Simulation summary

formula; space group; case; method; workfunction [eV]
Hf2CN; P4/mmm; (110) face, film thickness 6.8 Å; GGA-PBEsol; 2.90